DFT results

Within DFT (r2SCAN), an O atom (bonded to 2 Ga and 1 Zn; 3.23 Å from the defect) at an O vacancy (charge 0; the missing O was bonded to 1 Ga and 2 Zn; nearest metals Zn at 1.8 Å, Zn at 2.4 Å, Ga at 3.5 Å, Zn at 3.6 Å and Zn at 3.6 Å) in amorphous-phase InGaZnO₄ (remark: not checked against measurements; a learned potential made the glass; it may ionize in a larger cell; includes a lasting rearrangement of the glass; with the core hole its sign may differ) is found to have an O 1s BE shift (initial state only) vs. mean O BE of the defect-free film of -0.24 eV and an initial-state ΔBE(O 1s) vs. the same atom without the defect of -0.61 eV.